Simulation summary

Compound  Space group  Functional  Heat of formation [eV atom⁻¹]
trigonal ordered Ge0.125Si0.875C  P3m1  PET-OMAD-S (machine-learned potential)  -0.18